When the neutral Zr vacancy (V_Zr) (5-fold site) in Zr₂N₂O in C2/m (30-atom cell, from the pure elements) is calculated with r2SCAN, the E_f is 10.87 eV. We ran vdW-DF3-opt1 on a neutral Y interstitial in Y3RhGa3Si2 in P31m (27-atom cell, from the pure elements) (remark: doubtful: it includes the strain energy of another functional's geometry) and found that its E_f is 4.95 eV. We ran r2SCAN on the neutral Mn vacancy (V_Mn) (site 1 of 2) in Mn₃Rb₂S₄ in C2/m (36-atom cell, from the pure elements) (remark: not the ground state; doubtful: it includes the strain energy of another functional's geometry) and found that its E_f is 2.58 eV. We ran r²SCAN+SOC on a neutral Sc vacancy (site 3 of 3) in Sc5PtNi4 in P4/mmm (40-atom cell, from the pure elements) (remark: doubtful: it includes the strain energy of another functional's geometry) and found that its E_f is 2.95 eV. We ran r2SCAN on the neutral Pt vacancy (V_Pt) (site 1 of 5) in Pt₁₄MoNb in P4/mmm (32-atom cell, from the pure elements) and found that its E_f is 0.97 eV. We ran MACE-MPA-0 (machine-learned potential) on a neutral Sn-on-In antisite (Sn_In) in SnGa₂In₂O₈ in C2/m (39-atom cell, from the pure elements) (remark: doubtful: it relaxed to a cell whose proportions differ from the given one's by over 8%) and found that its E_f is -0.06 eV. We ran r²SCAN+D3(BJ) on the neutral F vacancy (V_F) (site 3 of 6) in Bi₂BaF₁₂ in P-1 (30-atom cell, from the pure elements) and found that its E_f is 2.21 eV. We ran r²SCAN+rVV10 on the neutral O interstitial (Oᵢ) in HgCd₃Se₂Te₂ in Amm2 (32-atom cell, from the pure elements) and found that its E_f is -0.29 eV. When the neutral H interstitial (Hᵢ) in ScGe₂TaO₈ in I-4m2 (24-atom cell, from the pure elements) is calculated with SevenNet-0 (machine-learned potential), the E_f is 0.27 eV. We ran HSE06 on the neutral O vacancy (V_O) (2-fold site) in ZnHg₂O₃ in Cmc2₁ (36-atom cell, from the pure elements) (remark: doubtful: it includes the strain energy of another functional's geometry) and found that its E_f is 1.31 eV. When neutral interstitial Se (Seᵢ) in Re₂Mo₂S₇Se in Pm (24-atom cell, from the pure elements) is calculated with rVV10 (remark: doubtful: the cells may differ in a second way, such as a distortion that only some of them made, so their differences needn't come from the stated change), the E_f is 2.98 eV. We ran PBEsol on the neutral Cu vacancy (V_Cu) (site 1 of 2) in AlCu₂Ag₃ in P3m1 (24-atom cell, from the pure elements) (remark: doubtful) and found that its E_f is 1.04 eV. When the neutral B vacancy (V_B) in MgB₂GeO₆ in R-3 (40-atom cell, from the pure elements) is calculated with mBEEF (remark: doubtful: it includes the strain energy of another functional's geometry), the E_f is 10.31 eV. We ran HSE06 on a neutral Rh-on-As antisite (Rh_As) (5-fold site) in Rh₄TiCa₂As₃ in P-4m2 (30-atom cell, from the pure elements) (remark: doubtful: it includes the strain energy of another functional's geometry) and found that its E_f is 2.58 eV. We ran HSE06 on the neutral Si vacancy (V_Si) in FeTiSi in Pnma (24-atom cell, from the pure elements) (remark: doubtful: it includes the strain energy of another functional's geometry) and found that its E_f is 5.62 eV. We ran optB88-vdW on the neutral Ir vacancy (V_Ir) (site 1 of 3) in Ir₂K₃O₆ in R-3 (44-atom cell, from the pure elements) (remark: doubtful: it includes the strain energy of another functional's geometry) and found that its E_f is 2.04 eV. We ran PBEsol on a neutral O vacancy (site 1 of 3) in ScBi3O6 in P21/c (40-atom cell, from the pure elements) and found that its E_f is 3.68 eV. We ran WC on the neutral Ni vacancy (V_Ni) (next to 4 Fe, 4 Ni, 2 Pd and 2 Pt) in Ni₄PdPt₄Fe₃ in Pm (24-atom cell, from the pure elements) (remark: doubtful: it includes the strain energy of another functional's geometry) and found that its E_f is 1.86 eV. When the neutral As vacancy (V_As) in SnSi₂As₄ in P-42m (28-atom cell, from the pure elements) is calculated with LDA (remark: doubtful: it includes the strain energy of another functional's geometry), the E_f is 1.66 eV. When the neutral Bi vacancy (V_Bi) (site 1 of 2) in Bi₅AuCa₈ in I-4 (28-atom cell, from the pure elements) is calculated with r²SCAN+D3(BJ), the E_f is 3.02 eV. When a neutral Ti vacancy in PbTi2O5 in Pmmn (32-atom cell, from the pure elements) is calculated with LDA (remark: doubtful: it includes the strain energy of another functional's geometry), the E_f is 12.69 eV. We ran PBEsol on a neutral In vacancy (next to 6 Pd) in PdIn in C2/m (30-atom cell, In-rich) and found that its E_f is 1.65 eV. We ran r²SCAN+D4 on a neutral S vacancy (site 6 of 6) in Cd4Zn3S6Se in R3m (42-atom cell, from the pure elements) (remark: doubtful: it includes the strain energy of another functional's geometry) and found that its E_f is 3.22 eV. When the neutral H interstitial (Hᵢ) in YB in Cmcm (36-atom cell, B-rich) is calculated with LDA (remark: doubtful: it includes the strain energy of another functional's geometry), the E_f is -1.02 eV.